{"compound": "LiPu3Cl8", "space_group": "R-3m", "method": "HSE06", "calculated gap of one spin [eV]": 6.03}